Calculated properties

RuSn (Pm-3m), neutral H interstitial, 32-atom cell | rVV10 (remark: doubtful: the moment doesn't fit the electron count, so bands are partly filled on this k-mesh) | net spin magnetic moment per cell: 0.878 Bohr magnetons | highest spin moment of any atom: 0.112 Bohr magnetons
Ge5Si7 (Pmm2), Co substituting for Si (site 3 of 7), 1 out of 28 | DFT (r2SCAN) | net spin magnetic moment per cell: 1 Bohr magnetons | highest spin moment of any atom: 1.356 Bohr magnetons
GaAl6BN8 (F-43m), neutral N vacancy (next to 3 Al and 1 Ga), 32-atom cell | DFT (r2SCAN) (remark: doubtful: the moment doesn't fit the electron count, so bands are partly filled on this k-mesh) | net spin magnetic moment per cell: 0.888 Bohr magnetons | highest spin moment of any atom: 0.120 Bohr magnetons
B3N2P (C222), neutral P vacancy, 72-site supercell | r2SCAN+D3(BJ) | net spin magnetic moment per cell: 1 Bohr magnetons | highest spin moment of any atom: 0.135 Bohr magnetons
low-pressure magnesium boron nitride, Nb substituting for Mg (3-fold site), 1 out of 24 | DFT (r2SCAN) (remark: doubtful: the moment doesn't fit the electron count, so bands are partly filled on this k-mesh) | net spin magnetic moment per cell: 2 Bohr magnetons | highest spin moment of any atom: 0.903 Bohr magnetons
ilmenite-type nickel titanium oxide, Sn substituting for Ni, doped with 25% tin | DFT (LDA) (remark: not the ground state) | net spin magnetic moment per cell: 3.931 Bohr magnetons | highest spin moment of any atom: 1.472 Bohr magnetons
Cs5CuSb2 (R-3m), neutral Sb vacancy, 32-site supercell | DFT-PBEsol (remark: doubtful) | net spin magnetic moment per cell: 0.257 Bohr magnetons | highest spin moment of any atom: 0.018 Bohr magnetons
CuInCr4S8 (F-43m), Sn substituting for Cr, 1 out of 8 | HISS | net spin magnetic moment per cell: 20 Bohr magnetons | highest spin moment of any atom: 2.970 Bohr magnetons
RaSrS2 (R-3m), P substituting for S, 1 in 14 | DFT (r2SCAN) | net spin magnetic moment per cell: 0.998 Bohr magnetons | highest spin moment of any atom: 0.324 Bohr magnetons
Sc2CrSbO8 (Cmmm), neutral Sc vacancy, 24-site supercell | HLE16 (remark: doubtful) | net spin magnetic moment per cell: 1 Bohr magnetons | highest spin moment of any atom: 1.668 Bohr magnetons
KNa4CuO2Se (P4/mmm), Sb substituting for Se, 1 out of 4 | DFT-PBEsol | net spin magnetic moment per cell: 0.999 Bohr magnetons | highest spin moment of any atom: 0.231 Bohr magnetons
SrGa2S4 (Cccm), As substituting for S (site 1 of 2), 1 in 32 | DFT-PBEsol | net spin magnetic moment per cell: 1 Bohr magnetons | highest spin moment of any atom: 0.375 Bohr magnetons
rock-salt PbTe (Fm-3m), Re substituting for Pb, 6.25% Re | hybrid DFT (HSE06) | net spin magnetic moment per cell: 1 Bohr magnetons | highest spin moment of any atom: 0.895 Bohr magnetons
InAl2NAs2 (I-4m2), neutral As vacancy, 30-site supercell | DFT (LDA) | net spin magnetic moment per cell: 0.968 Bohr magnetons | highest spin moment of any atom: 0.210 Bohr magnetons
zero-dimensional perovskite tetracesium lead hexabromide, Ga substituting for Pb, 1 out of 4 | DFT-PBEsol | net spin magnetic moment per cell: 1 Bohr magnetons | highest spin moment of any atom: 0.352 Bohr magnetons
V2WFe (Fm-3m), Mn substituting for vanadium, 1 out of 16 | rev-vdW-DF2 (remark: doubtful: the result may owe much to the strain of another method's geometry) | net spin magnetic moment per cell: 4.874 Bohr magnetons | highest spin moment of any atom: 1.679 Bohr magnetons